crystal	system	theory	remark	0 K thermochemical threshold energy [eV]
the gas-phase dissociative ionization e⁻ + BMe2(NMe3) → BMe(NMe3) + CH3⁺ + 2 e⁻	-	B2GP-PLYP-D3(BJ)//ωB97X-D3(BJ)	not checked against measurements	13.46
electron-impact cracking of Ir(C₂H₄)(CO) gas to Ir(C₂H₄)⁺ + CO + 2e⁻	-	CCSD(T)//ωB97X-D3(BJ)	not checked against measurements	9.90
gas-phase dissociative ionization e⁻ + Si2H5(NiPr2) → SiH3SiH2NCH(CH3)2 + iPr⁺ + 2 e⁻	parent molecule: (diisopropylamino)disilane	ωB97M-V//ωB97X-D3(BJ)	not checked against measurements	10.66
gas-phase dissociative electron attachment e⁻ + EtC≡CEt → CH3CH2CCCH2CH2 + H⁻	parent molecule: 3-hexyne	B2GP-PLYP-D3(BJ)//ωB97X-D3(BJ)	not checked against measurements	3.73
gas-phase dissociative ionization e⁻ + RuCp(SiH3)(CO)2 → RuCp(SiH3)(CO)⁺ + CO + 2 e⁻	-	PBE0-D3(BJ)//ωB97X-D3(BJ)	not checked against measurements	9.28
gas-phase dissociative ionization e⁻ + TiCl3(OSiMe3) → TiCl3 + OSiMe3⁺ (rearranged) + 2 e⁻	-	PBE0-D3(BJ)//ωB97X-D3(BJ)	not checked against measurements	10.72
gas-phase ion-pair formation e⁻ + AuMe(CNMe) → Au(CNMe)⁺ + CH3⁻ + e⁻	CNMe: methyl isocyanide	CCSD(T)//ωB97X-D3(BJ)	not checked against measurements	9.77
dissociative electron attachment to gas-phase ZrHCl₃ yielding Cl⁻ and ZrHCl₂	-	CCSD(T)//ωB97X-D3(BJ)	not checked against measurements	1.57
gas-phase ion-pair formation e⁻ + IrCp(CO)(SMe2) → IrCp(SMe2)⁻ + CO⁺ + e⁻	-	B2GP-PLYP-D3(BJ)//ωB97X-D3(BJ)	not checked against measurements	16.43
the gas-phase dissociative electron attachment e⁻ + SiH3(Me-amd) → SiH3 + Me-amd⁻	Me-amd: N,N'-dimethylacetamidinato	ωB97M-V//ωB97X-D3(BJ)	not checked against measurements	2.27
gas-phase dissociative ionization e⁻ + V(NEtMe)3 → V(NEtMe)2⁺ + NEtMe + 2 e⁻	-	PBE0-D3(BJ)//ωB97X-D3(BJ)	not checked against measurements	8.64
gas-phase dissociative ionization e⁻ + WCpH2 → WH2⁺ (rearranged) + Cp + 2 e⁻	-	B2GP-PLYP-D3(BJ)//ωB97X-D3(BJ)	not checked against measurements; a ground state's spin is unsure	12.74